## LaYO3 (Pmn21)
HSE06 results
excess enthalpy over a mechanical mixture of Pnma Y₂O₃ and Pnma La₂O₃: 37.72 meV/atom

## La₃Y₅O₁₂ (Pm, no. 6)
PBEsol results
excess enthalpy over a mechanical mixture of Pnma Y₂O₃ and Pnma La₂O₃: 23.27 meV/atom
hole effective mass mh* harmonically averaged over directions: 2.082 m0